Calculations on niobium tungsten molybdenum selenide (NbWMo$_{2}$Se$_{8}$) [#44] with PBE+D3(BJ) yield a density of electronic states g(E) within roughly 0.4 eV on either side of the Fermi level of 0.262 states/eV per atom.
Calculations on ordered Hf$_{0.25}$Ti$_{0.75}$Si [#11] (-2.25% uniaxial strain along [100], other dimensions held) with LAK yield a density of electronic states g(E) within roughly 0.4 eV on either side of the Fermi level of 0.324 states/eV per atom.
Calculations on tantalum vanadium nitride (Ta$_{5}$VN$_{6}$) [#189] with optB86b-vdW yield a density of electronic states g(E) within roughly 0.4 eV on either side of the Fermi level of 0.163 states/eV per atom.
Calculations on intermetallic Ti$_{3}$VNi$_{2}$Al$_{6}$ [#10] with LDA yield a density of electronic states g(E) within roughly 0.4 eV on either side of the Fermi level of 0.672 states/eV per atom.
Calculations on rhombohedral Bi [#166] with LDA yield a density of electronic states g(E) within roughly 0.4 eV on either side of the Fermi level of 0.193 states/eV per atom.
With PBE, we obtain for Pt5Ni3Ge2Si6 [Pm] a density of electronic states g(E) within roughly 0.4 eV on either side of the Fermi level of 0.303 states/eV per atom.
With PBEsol, we obtain for intermetallic ZrMn$_{4}$Al$_{8}$ [#139] (at 4 GPa) a density of electronic states g(E) within roughly 0.4 eV on either side of the Fermi level of 0.634 states/eV per atom.
With PBE, we obtain for WCrO4 [Immm] (+3% shear strain between [001] and [010]) a density of electronic states g(E) within roughly 0.4 eV on either side of the Fermi level of 0.193 states/eV per atom, a largest single-site spin moment (m$_{max}$) of 2.674 μB, a strain-induced change in total energy of 22.44 meV per atom and a τ of 3.083 GPa.